Simulation summary

Mg on Al's site in zinc-blende AlP in F-43m (charge -1, no free-carrier scattering, 1e20 defects/cm³) was studied in PBEsol (partly with r2SCAN force constants) + T-matrix and Boltzmann transport (remark: the same calculation in r2SCAN missed its lab check on dopants that give free carriers; the defect's scattering is probably a little low), where its suppression of the phonon thermal conductivity at 300 K equals 25 % and its extra thermal resistivity at T = 300 K equals 4.1 m K/kW. The reaction O-H* + (O)2MoF4* → (O)3MoF3* + HF (later ligand exchange; following O-H* + MoF6 → O-MoF5* + HF and then O-H* + O-MoF5* → (O)2MoF4* + HF; the grafted Mo is bonded to two O and one OH of the surface) on hydroxylated α-Al2O3 substrate, (0001) face, bridging OH site density 15.3 nm⁻² (1.37 nm² surface cell) was studied in transition-state theory on rev-vdW-DF2//r2SCAN+rVV10 (remark: r2SCAN+rVV10 missed its lab check on barriers; the products lie above the transition state), where its log10 of the rate constant in s⁻¹ at 100 °C equals 5.4, its log10 of the rate constant in s⁻¹ at 200 °C equals 7.0, its log10 of the rate constant in s⁻¹ at 300 °C equals 8.1 and its log10 of the rate constant in s⁻¹ at 400 °C equals 8.8. the aqueous-phase deprotonation step [MoO2(C4H5O6)(OH)(H2O)] → [MoO2(C4H4O6)(OH)(H2O)]⁻ + H⁺ (ligand, in any protonation state: L-tartrate) was studied in LC-ωPBE-D3(BJ)/SMD//B3LYP-D4 with no outer waters and a literature proton hydration energy (remark: the same calculation in ωB97M-V/SMD missed its lab check; the method's mean absolute error on like measurements is 4.1 log units), where its acid dissociation constant (pKa) at 25 °C equals -0.3. An interstitial rhenium atom in silicon-I (charge 0, spin 1/2, about D2 symmetry, nucleus: Si with 4 Si at 2.35 to 2.36 Å, 4.5 Å from the atom with the most spin, mean of 4 alike, the higher in isotropic coupling's size of 2 such) was studied in DFT-HSE06 (remark: sensitive to the k-mesh; the isotropic part lacks core polarization), where its ²⁹Si a_iso equals -23.9 MHz and its axial component b of the ²⁹Si hyperfine tensor (A∥ = a + 2b) equals -0.70 MHz. Within transition-state theory on optB88-vdW//r2SCAN+rVV10, H2 adsorbed on a full inhibitor layer of trimethoxy(propyl)silane (bound by Si(nPr)(OMe)3 + H* → SiC5H13O2* + CH4O; 2.5 per nm²) on amorphous HfO2 with 6.7 OH per nm² (1.19 nm² cell) (remark: r2SCAN+rVV10 missed its lab check on layers' densities and losses; one patch of a glass that a learned potential made; the reference surface relaxed to a lower form) is found to have a common logarithm of k_des in s⁻¹ for the molecularly adsorbed species leaving intact at 150 °C of 11.8, a common logarithm of k_des in s⁻¹ for the molecularly adsorbed species leaving intact at 250 °C of 11.8, a common logarithm of k_des in s⁻¹ for the molecularly adsorbed species leaving intact at 350 °C of 11.7 and a common logarithm of k_des in s⁻¹ for the molecularly adsorbed species leaving intact at 450 °C of 11.7. Within B3LYP-D4/C-PCM, aqueous Si(OH)3-NHSi(OH)3 (before any attack on the bond shown by the dash) is found to have an interatomic distance r(Si-N) for the bond to the departing group of 1.708 Å. Within r2SCAN+rVV10, one NO molecule in amorphous Si28B6P4O75 (BPSG, 3 B : 2 P : 14 Si) (migration saddle point at a single cell's bottleneck, within a ring of 4 Si, 1 B, 2 P and 7 O, nearest atom of the unperturbed glass 1.88 Å from the center, N–O the shortest contact at 2.33 Å) (remark: the glass is a bond-switching model; the search can miss sites where the gas takes an electron or reacts) is found to have a sum of the net Bader charges of the molecule's atoms of -0.07 e, a guest-to-free-molecule spin moment ratio of 0.95, a guest molecule bond length of 1.169 Å, a maximum host-atom displacement of 0.68 Å and a glass strain energy of 0.60 eV. the aqueous oxidation of the Si-H bond of Si-H at a corner of a ten-atom cage cut from silicon and capped with H, as on a (111) face (a cluster model of silicon) by peracetic acid (3 additional explicit water molecules, 1 M etchant, single-step oxidation) was studied in ωB97M-V/C-PCM//B3LYP-D4 (remark: this method missed its lab check; the change with temperature is unreliable; B3LYP-D4 and ωB97M-V disagree, so the saddle may be misplaced; probably too high, as this functional overestimates saddles with a long O-O bond), where its base-10 logarithm of the per-bond Eyring rate in s⁻¹ at 80 °C and an etchant concentration of 1 mol L⁻¹ equals -10.2. the reaction Ti(CH3)* → Ti* + CH3* on Al-terminated γ-TiAl(110) was studied in RPBE//rev-vdW-DF2 (remark: may include the slab's own magnetism), where its forward barrier E_a,fwd, referenced to the adsorbed reactant equals 0.85 eV. P21/c HfO2 with 12.5% of the cations replaced by Bi, charge-balanced by O vacancies at 3.12% site concentration (zero external stress, random alloy modelled by one Hf28Bi4O62 SQS) was studied in r2SCAN+rVV10, where its average Bader charge of Bi equals 1.97 e, its average Bader charge of Hf equals 2.72 e and its average Bader charge of O equals -1.35 e. Within r2SCAN+rVV10, the reaction Si-H + HF → Si-F + H2 of one molecule with one Si-H bond in hydrogenated amorphous silicon carbide (a-SiC:H, 42 at.% H, Si40C44H60 cell) (at one 1.48 Å bond picked as typical, with the attacked Si bonded to 1 H and 3 C, and the leaving H to 1 Si, with the molecule beside it, before it reacts) (remark: the glass is a bond-switching model) is found to have a Bader charge on the attacked Si atom of 2.72 e, an atoms-in-molecules (AIM) net charge of the leaving hydrogen of -0.67 e, a Bader charge of the molecule-derived F of -0.80 e and a net atomic charge of the transferred H from Bader analysis of 0.73 e. CaTiO3 (perovskite, 8 f.u.) with 1 Y-for-Ti and 1 Ta-for-Ti substitutions (lowest-energy configuration found, zero stress, space group P1) was studied in r2SCAN+rVV10 (remark: not checked against measurements), where its avg. bond distance for Y equals 2.181 Å, its minimum bond length around Y equals 2.167 Å, its CN_eff(Y) equals 6, its largest Y displacement magnitude u_max from ideal positions equals 0.04 Å and its largest O displacement magnitude u_max from ideal positions equals 0.72 Å. The reaction SiCl3CH3(g) → SiCl2CH3* + Cl* (dissociative adsorption) at two neighbouring atoms of a step's edge (bare C and bare C) on otherwise H-covered 4H-SiC(0001) with bilayer steps (2.62 nm² cell) was studied in r2SCAN+rVV10 (remark: the saddle may be that of another motion), where its ZPE(TS) − ZPE(adsorbed state) equals 0.02 eV and its zero-point vibrational contribution to the energy of the activated complex, relative to the separated reactants equals 0.03 eV. tetragonal NbAl3 (niobium trialuminide) in I4/mmm was studied in RPBE on rescaled r2SCAN geometries, where its formation energy from the elements equals -0.4 eV per atom. Within ωB97X-D3(BJ), gaseous GeCl3(OSiH3) (name: trichloro(siloxy)germane) is found to have a Hirshfeld charge on Ge of 0.50 e, a net charge on each Cl atom from Hirshfeld population analysis of -0.11 e and a Hirshfeld charge on the siloxo ligand of -0.19 e. Within HSE06 on r2SCAN+rVV10 geometries, layered hexagonal (held flat) Ga0.75Sc0.25N with In on 16.7% of the cation sites (stress-free, one quasi-random Ga28Sc12In8N48 cell) (remark: not checked against measurements) is found to have a highest occupied level relative to that of the wurtzite phase, aligned at the anions of 0.66 eV and a CBM offset from the wurtzite phase with alignment at the anions of 0.00 eV.